DFT results

Q: What does GGA-PBE give for orthorhombic titanium vanadium cobalt silicide TiVCo2Si2 (space group Pmn21) (+0.75% biaxial strain in the (001) plane)?
A: The average volume per atom is 13 Å³/atom.